DFT results

According to PBEsol+D3, Ge2N4OSSi2 in Cm (remark: doubtful: it includes the strain energy of another functional's geometry) has an enthalpy of mixing ΔH_mix from the Cm end members GeSiN2O and GeSiN2S of -58.94 meV per atom.